| compound | space group | system | theory | remark | top zone-centre optical mode [cm⁻¹] |
|---|---|---|---|---|---|
| ZrIrNiSi2 | I-4m2, #119 | - | PBEsol | without LO-TO splitting | 544 |
| LiZr3 | Cmcm | - | PET-MAD-S 1.6 (machine-learned potential) | without LO-TO splitting | 338 |
| HfZrCu | I4mm, #107 | - | PBEsol | without LO-TO splitting | 195 |
| ordered ZnSe0.125Te0.875 | P3m1, #156 | biaxially strained by -1% in the (10-10) plane | PET-OMAD-S (machine-learned potential) | without LO-TO splitting | 222 |
| Sn3Ge2Si | Imm2, #44 | - | r2SCAN | without LO-TO splitting | 371 |
| ordered AlAs0.8Sb0.2 | I-4m2, #119 | - | r2SCAN | without LO-TO splitting | 383 |
| SbAlNP | P2221, #17 | - | PBEsol | without LO-TO splitting | 775 |
| CoFe7 | Fm-3m, #225 | - | HSE06 | doubtful; without LO-TO splitting | 313 |